Calculations on hexagonal Y$_6$FeSe$_2$ (space group P$\bar{6}$2m) with DFT (r2SCAN) yield an average Y Bader charge of 1.05 e, an average Fe Bader charge of -2.86 e and an average Se Bader charge of -1.71 e.
With DFT (r2SCAN), we obtain for monoclinic Ba$_3$Cu$_4$Si$_4$ (space group C2/m) an average Ba Bader charge of 1.22 e, an average Cu Bader charge of -0.32 e and an average Si Bader charge of -0.60 e.
Calculations on TbFe6Sn6 (space group Cmcm) with DFT (r2SCAN) yield an average Tb Bader charge of 1.40 e, an average Fe Bader charge of 0.01 e and an average Sn Bader charge of -0.24 e.
Calculations on monoclinic Ba$_{12}$FeSi$_3$S$_{20}$ (space group Pm) with r²SCAN+rVV10 yield an average Ba Bader charge of 1.50 e, an average Fe Bader charge of 1.12 e, an average Si Bader charge of 2.73 e and an average S Bader charge of -1.36 e.
With r²SCAN+rVV10, we obtain for monoclinic C$_7$H$_6$FNO (space group P2$_1$/c) an average C Bader charge of 0.28 e, an average H Bader charge of 0.22 e, an average O Bader charge of -1.27 e, an average N Bader charge of -1.36 e and an average F Bader charge of -0.69 e.
With DFT (r2SCAN), we obtain for trigonal LiGdCu$_2$P$_2$ (space group P$\bar{3}$m1) an average Li Bader charge of 0.86 e, an average Gd Bader charge of 1.67 e, an average Cu Bader charge of 0.05 e and an average P Bader charge of -1.31 e.
With r²SCAN+rVV10, we obtain for rhombohedral ThTa$_6$Cl$_{18}$ (space group R$\bar{3}$) an average Th Bader charge of 2.63 e, an average Ta Bader charge of 1.43 e and an average Cl Bader charge of -0.62 e.
With DFT (r2SCAN), we obtain for δ-U$_2$Ti an average U Bader charge of -0.49 e and an average Ti Bader charge of 0.99 e.
Calculations on CsTlPbBi2 (space group I-4m2) with r²SCAN+rVV10 yield an average Cs Bader charge of 0.71 e, an average Tl Bader charge of -0.01 e, an average Pb Bader charge of 0.15 e and an average Bi Bader charge of -0.42 e.
With DFT (r2SCAN), we obtain for BaPdAuSn2 (space group P4/nmm) an average Ba Bader charge of 1.32 e, an average Pd Bader charge of -0.74 e, an average Au Bader charge of -1.08 e and an average Sn Bader charge of 0.25 e.
Calculations on rhombohedral Cs$_4$LaAc$_3$Se$_8$ (space group R$\bar{3}$m) with r²SCAN+rVV10 yield an average Cs Bader charge of 0.78 e, an average La Bader charge of 1.88 e, an average Ac Bader charge of 2.01 e and an average Se Bader charge of -1.38 e.
With r²SCAN+rVV10, we obtain for tetragonal BaYTe2F (space group P4/mmm) an average Ba Bader charge of 1.46 e, an average Y Bader charge of 2.05 e, an average Te Bader charge of -1.33 e and an average F Bader charge of -0.85 e.